Calculated properties

We ran DFT-PBEsol on a 2D slab of TaMoO4 (-0.75% biaxial strain in its plane) and found that its average nearest-neighbor distance ⟨dNN⟩ is 2.030 angstrom, its thickness between the outermost atoms is 2.395 angstrom, its shortest O nearest-neighbour distance is 2.028 angstrom and its longest O–neighbour distance in the first coordination sphere is 2.057 angstrom.
We ran DFT-PBEsol on Na4Mn4PAs3 (P4mm) (+1.6% biaxial strain in the (100) plane, other dimensions held) and found that its average nearest-neighbor distance ⟨dNN⟩ is 2.644 angstrom, its shortest Na nearest-neighbour distance is 3.040 angstrom and its longest Na–neighbour distance in the first coordination sphere is 3.555 angstrom.
We ran DFT-PBEsol on a 2D slab of BiSb3S6 and found that its average nearest-neighbor distance ⟨dNN⟩ is 2.652 angstrom, its thickness between the outermost atoms is 6.523 angstrom, its lattice constant a is 3.888 angstrom, its b-axis length is 6.794 angstrom and its mean first-shell distance at the S site is 2.783 angstrom.
We ran PBE+D3(BJ) on CuC2N2Se2 (P-1) (on the lattice of CuC2N2S2) and found that its average nearest-neighbor distance ⟨dNN⟩ is 1.447 angstrom and its mean first-shell distance at the Se site is 1.787 angstrom.
We ran DFT-PBE on AgBr (Fm-3m) (on the lattice of AgCl) and found that its average nearest-neighbor distance ⟨dNN⟩ is 2.803 angstrom and its average distance from the Br site to its 6 nearest neighbors is 2.803 angstrom.
We ran DFT-PBEsol on a 2D slab of PdPtAsI (-1% biaxial strain in its plane) and found that its average nearest-neighbor distance ⟨dNN⟩ is 2.526 angstrom, its thickness between the outermost atoms is 3.623 angstrom, its shortest As nearest-neighbour distance is 2.364 angstrom and its longest As–neighbour distance in the first coordination sphere is 2.364 angstrom.
When ordered W0.5Mo0.5N (P-3m1) (+3% biaxial strain in the (11-20) plane, other dimensions held) is calculated with DFT-r2SCAN, the average nearest-neighbor distance ⟨dNN⟩ is 2.207 angstrom, the shortest N nearest-neighbour distance is 2.193 angstrom and the longest N–neighbour distance in the first coordination sphere is 2.272 angstrom.
When Co2NiCu (Imm2) (+1.2% shear strain between [100] and [010]) is calculated with DFT-PBEsol, the average nearest-neighbor distance ⟨dNN⟩ is 2.446 angstrom, the shortest Co nearest-neighbour distance is 2.444 angstrom and the longest Co–neighbour distance in the first coordination sphere is 2.508 angstrom.
We ran DFT-PBE on a 2D slab of ordered BiAsSe0.5TeS1.5 (on the lattice of Bi2Sb2SeTe2S3) and found that its average nearest-neighbor distance ⟨dNN⟩ is 2.647 angstrom, its thickness between the outermost atoms is 7.235 angstrom and its mean first-shell distance at the As site is 2.749 angstrom.
We ran DFT-r2SCAN on Pb3ZrNb2O9 (P4/mmm) (+2% biaxial strain in the (001) plane, other dimensions held) and found that its average nearest-neighbor distance ⟨dNN⟩ is 2.228 angstrom, its shortest Zr nearest-neighbour distance is 2.086 angstrom and its longest Zr–neighbour distance in the first coordination sphere is 2.113 angstrom.
We ran DFT-r2SCAN on CaLaAuSi3 (Amm2) (on the lattice of BaLaAuSi3) and found that its average nearest-neighbor distance ⟨dNN⟩ is 2.724 angstrom and its average distance from the Ca site to its 12 nearest neighbors is 3.390 angstrom.
We ran DFT-PBEsol on WVN2 (P4/mmm) (on the lattice of ZrVN2) and found that its average nearest-neighbor distance ⟨dNN⟩ is 2.178 angstrom and its average distance from the W site to its 6 nearest neighbors is 2.181 angstrom.
We ran DFT-PBE on Hf2TiMoSi2 (P21/m) (+2.4% biaxial strain in the (010) plane, other dimensions held) and found that its average nearest-neighbor distance ⟨dNN⟩ is 2.651 angstrom, its shortest Hf nearest-neighbour distance is 2.766 angstrom and its longest Hf–neighbour distance in the first coordination sphere is 3.159 angstrom.
We ran DFT-PBEsol on SrCaTiMnO6 (Pmmm) (+1.5% biaxial strain in the (001) plane, other dimensions held) and found that its average nearest-neighbor distance ⟨dNN⟩ is 2.059 angstrom, its shortest Ti nearest-neighbour distance is 1.941 angstrom and its longest Ti–neighbour distance in the first coordination sphere is 1.945 angstrom.
When ordered Sc0.8Ga0.2N (R-3m) (on the lattice of Sc4InN5) is calculated with DFT-PBEsol, the average nearest-neighbor distance ⟨dNN⟩ is 2.246 angstrom and the average distance from the Ga site to its 6 nearest neighbors is 2.206 angstrom.
When a 2D slab of Zn2NBr (-1% biaxial strain in its plane) is calculated with DFT-PBE, the average nearest-neighbor distance ⟨dNN⟩ is 2.100 angstrom, the thickness between the outermost atoms is 3.694 angstrom, the shortest Zn nearest-neighbour distance is 1.905 angstrom and the longest Zn–neighbour distance in the first coordination sphere is 2.032 angstrom.
When PbSiCSn (R3m) (on the lattice of GeSiCSn) is calculated with rev-vdW-DF2, the average nearest-neighbor distance ⟨dNN⟩ is 2.245 angstrom and the mean first-shell distance at the Pb site is 2.737 angstrom.
When MoSSe (P-6m2) (+4.5% shear strain between [11-20] and [1-100]) is calculated with PBE+D3(BJ), the average nearest-neighbor distance ⟨dNN⟩ is 2.447 angstrom, the shortest Se nearest-neighbour distance is 2.499 angstrom and the longest Se–neighbour distance in the first coordination sphere is 2.529 angstrom.
When a 2D slab of In5GaSe6 (+1.5% biaxial strain in its plane) is calculated with DFT-r2SCAN, the average nearest-neighbor distance ⟨dNN⟩ is 2.615 angstrom, the thickness between the outermost atoms is 5.345 angstrom, the shortest Se nearest-neighbour distance is 2.479 angstrom and the longest Se–neighbour distance in the first coordination sphere is 2.688 angstrom.
When a 2D slab of ScSbSeTe2 is calculated with DFT-PBE, the average nearest-neighbor distance ⟨dNN⟩ is 2.782 angstrom, the thickness between the outermost atoms is 6.953 angstrom, the lattice constant a is 4.079 angstrom, the b-axis length is 7.421 angstrom and the average distance from the Sc site to its 6 nearest neighbors is 2.860 angstrom.
We ran DFT-PBEsol on rutile SnO2 (+2% uniaxial strain along [001], other dimensions held) and found that its average nearest-neighbor distance ⟨dNN⟩ is 2.073 angstrom, its shortest Sn nearest-neighbour distance is 2.073 angstrom and its longest Sn–neighbour distance in the first coordination sphere is 2.095 angstrom.
We ran DFT-PBEsol on BaGa2SnO6 (R32) (on the lattice of BaAl2SnO6) and found that its average nearest-neighbor distance ⟨dNN⟩ is 1.994 angstrom and its average distance from the Ga site to its 6 nearest neighbors is 1.960 angstrom.
When Cd3BeS3Se (R3m) (+3% shear strain between [1-100] and [11-20]) is calculated with DFT-r2SCAN, the average nearest-neighbor distance ⟨dNN⟩ is 2.312 angstrom, the shortest Be nearest-neighbour distance is 2.141 angstrom and the longest Be–neighbour distance in the first coordination sphere is 2.292 angstrom.
When LuF3 (P-3m1) (+4.5% shear strain between [1-100] and [11-20]) is calculated with DFT-PBEsol, the average nearest-neighbor distance ⟨dNN⟩ is 2.187 angstrom, the shortest Lu nearest-neighbour distance is 2.135 angstrom and the longest Lu–neighbour distance in the first coordination sphere is 2.326 angstrom.